DFT results

Compound; Space group; Theory; Maximum thickness-extensional electromechanical coupling k_t² [%]; Maximum longitudinal piezoelectric stress coefficient [C m⁻²]; Maximum e31,f [C m⁻²]; Maximum energy harvesting figure of merit e31,f²/ε [GPa]; Piezoelectric d coefficient for hydrostatic loading [pC/N]
KVOF4; Pna21; r2SCAN; 3.6; 0.24; 0.19; 0.6; 8.7